Crystal	Symmetry	Case	Functional	Result
Al4Pd2CaSrSi2	C2	+2.4% biaxial (100) strain at constant perpendicular cell length	DFT-HSE06	density of states within about 0.2 eV of the Fermi level 0.227 states/eV per atom; energy relative to the unstrained cell 13.29 meV/atom; mean in-plane stress, positive in tension 4.325 GPa
ZrSn2S4Te2	P-3m1	-	DFT (LDA)	density of states within about 0.2 eV of the Fermi level 0.297 states/eV per atom
PbTaY	P4/nmm	-	DFT-HSE06	density of states within about 0.2 eV of the Fermi level 0.733 states/eV per atom; shear modulus (Hill average) 42.32 GPa; Young's modulus (Hill average) 111.0 GPa; elastic constant C11 129.5 GPa; elastic constant C12 108.9 GPa; elastic constant C13 56.42 GPa
W2Ti	Cmcm	on the lattice of W2Mo	DFT-r2SCAN	density of states within about 0.2 eV of the Fermi level 0.852 states/eV per atom